Computed values

Within HSE06 hybrid DFT, GaAl7N8 (001) [Cm, #8] (Al2N2 termination above Al2N2 and Al2N2, from the bulk band edges) is found to have an electron affinity of 1.41 eV.
Ba3GaSb3 (110) [Pnma, #62] (Ba termination above Sb, Ba (out of BaSb), Sb (out of BaSb), Ga, Ba, Sb, Ba, Sb, Ba, Sb and Ga, from the bulk band edges) was studied in HSE06 hybrid DFT, where its electron affinity equals 2.51 eV.